An O atom (bonded to 1 In and 3 Zn; 2.65 Å from the defect) at interstitial H (charge -1; as H on metal; nearest metals Zn at 1.7 Å, Zn at 1.7 Å, Zn at 2.6 Å, Zn at 2.7 Å and Zn at 2.9 Å) in amorphous In-Zn oxide (In:Zn = 1:2) was studied in LAK on r2SCAN geometries (remark: such values missed their lab check; a learned potential made the glass; usually not the lowest form at this charge; includes a lasting rearrangement of the glass), where its quadrupole coupling C_Q of ¹⁷O equals -1.24 MHz. A Cl atom (in Cl4W; bonded to W; one of 2 alike) of reacted WCl5 (split into Cl4W (on Mo and O) and Cl (on Mo)) on half-monolayer (2×1) phase of O in triply coordinated sites on Mo(110) (coverage = 0.89/nm2) was studied in PBEsol ΔSCF on r2SCAN+rVV10 geometries (remark: its lab check passed, but had no case like this; other products may be lower), where its core-level Cl 2p3/2 binding energy (from the Fermi level, calibrated to one measured line) equals 198.21 eV. Within DFT-r2SCAN, interstitial H in amorphous In-Sn-Zn oxide (In:Sn:Zn = 4:1:1) (150-atom sample no. 5) (remark: a learned potential made the glass; not checked against measurements) is found to have a mean energy over all O sites, relative to the most stable form found (charge +1) of 0.97 eV and a standard deviation of the energy over all O sites (charge +1) of 0.50 eV. An O atom (bonded to 2 Ga and 2 Zn; 2.55 Å from the defect) at an O vacancy holding two H (charge 0; as two H on metals; the missing O was bonded to 2 Ga and 1 Zn; nearest metals Ga at 1.8 Å, Ga at 1.9 Å, Zn at 2.5 Å, Ga at 2.6 Å and Zn at 3.2 Å) in amorphous In-Ga-Zn oxide (In:Ga:Zn = 1:3:6) was studied in DFT-r2SCAN (remark: such values missed their lab check; a learned potential made the glass), where its quadrupole coupling C_Q of ¹⁷O equals 2.24 MHz and its field-gradient asymmetry η equals 0.75. Within B2GP-PLYP-D3(BJ)//ωB97X-D3(BJ), gas-phase DEA of TaCl4(hfac) releasing the hfac⁻ anion and neutral TaCl4 (hfac: hexafluoroacetylacetonato) (remark: not checked against measurements) is found to have a thermochemical threshold energy at 0 K of 0.42 eV. Within rev-vdW-DF2//r2SCAN+rVV10, the reaction Ni* + TMEDA(g) → Ni(TMEDA)* (TMEDA = tetramethylethylenediamine) at the added Ni atom (originally bonded to 4 Cl) on NiCl2 (10-14) with one NiCl2 unit added (A = 1.44 nm² per surface cell) (remark: not checked against measurements) is found to have a reaction energy of the ligand's uptake of -2.62 eV. The (Ca(Zr) + V(O)) complex in monoclinic zirconia (minimum-energy configuration at every charge state) was studied in DFT-HSE06 (remark: not checked against measurements), where its relaxation volume (charge 0) equals 4.7 Å³, its slope of the formation energy with tensile biaxial strain in the (001) plane (charge 0) equals -85 meV/% and its slope of the formation energy with tensile strain under uniaxial stress along [100] (charge 0) equals -33 meV/%. N_O + F near the interface of amorphous Al2O3 on amorphous InGaZnO4 (depth in a-InGaZnO4 = 6.5 Å, relative to interface 1) was studied in DFT-HSE06 (remark: one site in one model), where its largest Hirshfeld spin of one atom, on N (charge state +1) equals 0.57 μB.